We ran PBEsol + Kubo-Greenwood on randomly distributed H interstitials in nickel monosilicide [No. 62] (concentration of 3.1 per 100 host sites, no thermal vibrations, isotropic average) (remark: not checked against measurements; the extrapolation to zero broadening is over 20% unsure; may be somewhat high, as the method gives the perfect crystal a resistivity too) and found that its ρ_0 is 3.4 μΩ-cm and its residual resistivity per unit defect concentration is 1.1 μΩ cm per % of sites.
When interstitial F at the (211) twin boundary in θ-CuAl2 (2.71 at/nm² of solute) is calculated with LAK + Landauer transport (remark: the same calculation in r2SCAN missed its lab check on pure metals' clean boundaries; may include another fault beside the boundary; may not be converged), the change in specific resistance relative to the clean grain boundary is 0.091 fΩ m², the areal resistance is 1.04 fΩ m², the average electron reflection coefficient is 49.2 % and the Landauer conductance per unit cross-sectional area is 0.4736 ×10¹⁵ S/m².